Calculated properties

Q: What does PBE0@PBE give for a two-dimensional structure of Al1 B1 P2?
A: The E_vac − E_CBM is 3.0 eV.

Task: estimate the HSE06 hybrid DFT result for SnO in Pmn21 (at 3 GPa).
Answer: calculated bandgap 1.9 eV
When SnO (P4/nmm) at ambient pressure is measured, the band gap is 0.7 eV.

Task: estimate the DFT (PBEsol) result for Mg1 Mn1 Te4 in P2_1/c.
Answer: density of states N(E) averaged over approximately E_F ± 0.4 eV 0.476 states/eV per atom, spin polarisation of the electronic states near the Fermi level -52.36 % and maximum local spin moment 1.304 μB

Task: estimate the DFT (PBEsol) result for Mg1 O6 Sn2 Zn1 in R3.
Answer: cell parameter a 5.293 Å, unit-cell edge length c 14.10 Å, volumetric mass density 6.161 g/cm³, mean distance to the closest neighbouring atom 2.038 Å, minimum first-shell coordination distance d_min of Zn 2.033 Å and largest Zn–ligand distance in the first coordination shell 2.033 Å